{"compound": "Co3Rh3Pt2", "space_group": "Pmm2, no. 25", "method": "WC", "remark": "doubtful: it includes the strain energy of another functional's geometry", "formation energy [eV/atom]": 0.02}
{"compound": "YRu3AlAs", "space_group": "P-6m2", "method": "PET-OMat-S (machine-learned potential)", "formation energy [eV/atom]": -0.40}
{"compound": "Ti3In", "space_group": "Cmcm, no. 63", "method": "r²SCAN+rVV10", "formation energy [eV/atom]": -0.20}
{"compound": "LaIrGa5", "space_group": "P4/mmm, no. 123", "method": "optB88-vdW", "remark": "doubtful: it includes the strain energy of another functional's geometry", "formation energy [eV/atom]": -0.52}
{"compound": "FeCo9Zn2", "space_group": "P4/mmm, no. 123", "method": "PBEsol", "formation energy [eV/atom]": 0.05}
{"compound": "Rh6Pt", "space_group": "C2/m", "method": "HSE06", "formation energy [eV/atom]": -0.01}
{"compound": "SnH3Cl", "space_group": "Cmc21", "method": "rVV10", "formation energy [eV/atom]": -0.13}
{"compound": "C26H10N4O4", "space_group": "P-1, no. 2", "method": "r²SCAN+rVV10", "formation energy [eV/atom]": 0.04}
{"compound": "Sc2TiN3", "space_group": "Cmmm", "method": "PBEsol", "formation energy [eV/atom]": -2.01}
{"compound": "Li3BiTe4", "space_group": "I4/mmm", "method": "PBEsol", "formation energy [eV/atom]": -0.46}
{"compound": "SnGe4Pb7", "space_group": "P3m1, no. 156", "method": "rSCAN", "remark": "doubtful: it includes the strain energy of another functional's geometry", "formation energy [eV/atom]": 0.26}
{"compound": "Mg3HgZn2S6", "space_group": "P1, no. 1", "system": "P1 order with 47% unlike pairs", "method": "PBEsol", "formation energy [eV/atom]": -1.00}